DFT results

Q: What does rev-vdW-DF2//r²SCAN+rVV10 give for the reaction Co* + Cl* + C2H6(g) → Co(C2H5)* + HCl(g) at a top Co atom (originally bonded to 5 Cl) on CoCl2(10-14) (1.49 nm² cell) (remark: not checked against measurements; another spin state is close in energy; its electronic state is in doubt)?
A: The energy of reaction for ligand uptake is 1.35 eV.